First-principles data

Within HSE, triclinic ordered Ge0.5SiSn0.5PbC2 (P1) is found to have a first-shell Sn bond distance (max.) of 2.262 Å. monoclinic Cd5 Mg1 Te7 Zn1 (Cm) was studied in OFR2, where its conduction-band effective mass equals 0.10 mₑ. tetragonal Ga1 P1 Pt2 Zr2 (I-42d) was studied in PET-OMat-S (machine-learned potential), where its K0 equals 140 GPa. hexagonal Mg1 Se2 Sn1 (P63mc) was studied in r²SCAN (remark: doubtful: it includes the strain energy of another functional's geometry), where its formation energy equals -0.84 eV/atom. Within MS-B86bl, orthorhombic La1 Pt2 Y1 (Amm2) (-0.8% biaxial strain in the (001) plane) is found to have a density of states N(E) averaged over approximately EF ± 0.2 eV of 0.670 states/eV per atom, an average vF of 4.719 10⁵ m/s, a strain energy of 1.303 meV/atom and an average in-plane stress (tensile positive) of -1.058 GPa. Within DFT-LDA, orthorhombic Hf2 Ir1 O8 Ta1 (Cmm2) (remark: doubtful) is found to have a conduction-band effective mass of 0.63 mₑ. Within r2SCAN+D3(BJ), Hg3Bi2I2 (P-1) (remark: without LO-TO splitting) is found to have a maximum zone-center phonon frequency (no LO-TO splitting) of 157 cm-1. Within GGA-PBEsol, tetragonal K2 Na1 O8 V1 (I-42m) is found to have a directionally averaged hole effective mass (harmonic mean) of 3.318 mₑ, a GH of 7.71 GPa, a Hill-averaged Young's modulus of 21.63 GPa, an elastic constant C11 of 87.94 GPa, an elastic constant C12 of 14.51 GPa and an elastic constant C13 of 23.27 GPa. Within optPBE-vdW, orthorhombic ordered In0.75Al0.25P0.5As0.5 (Amm2) (+1.5% uniaxial strain along [001]) is found to have a softest optical mode frequency at q = 0 (negative if unstable) of 44.86 cm-1. Within WC, orthorhombic C1 Sc4 Se3 (Cmmm) is found to have a density of states N(E) averaged over approximately EF ± 0.2 eV of 0.367 states/eV per atom. SrAc2S2H4 (I4/mmm) was studied in r2SCAN+D3(BJ)-ATM, where its volume equals 18.8 Å^3/atom. Within GGA-PBEsol, 8H-SiC is found to have a softest optical mode frequency at q = 0 (negative if unstable) of 109.7 cm-1, a Tr(κL)/3 at room temperature of 342.7 W/mK, a lattice thermal conductivity κ⊥ (normal to c) at room temperature of 386.3 W/mK, a c-axis κ_lat at room temperature of 255.6 W/mK and an isotopically pure lattice thermal conductivity κ_pure at room temperature, averaged over x, y and z of 388.1 W/mK. Measurements on SiC (4H, P63mc) find a thermal conductivity of 345 W/(m K) (single crystal, along c, 300 K, semi-insulating). Measurements on SiC (6H, P63mc) find a thermal conductivity of 5 W/(cm K) and a thermal conductivity of 4.9 W/(cm K) (in the basal plane, 298 K).